[GAM] Ti2TaNbCu8 [C2/m]: formation energy per atom = 0.09 eV per atom
[MACE-MPA-0 (machine-learned potential)] TaPd5 [C2/m]: formation energy per atom = -0.41 eV per atom